{"formula": "trigonal TlNpSnBr6", "sg": "P-31c", "xc": "r2SCAN+U", "mean atomic volume [Å³ per atom]": 39.3}